Simulation summary

Calculations on PbBeNa2P2 (P3m1) (-1% isotropic strain within the (0001) plane) with HSE06 yield a computed band gap Eg of 0.8 eV.
With LAK, we obtain for BeMgSi2As4 (I-4) a volume per atom of 22 Å³/atom.
With PBE0, we obtain for Na5RbAs2 (Immm) (+0.5% isotropic strain within the (010) plane) a computed minimum direct band gap of 0.915 eV.
With SevenNet-l3i5 (machine-learned potential), we obtain for BaSc4O7 (Pmmn) a bulk modulus K of 85 GPa.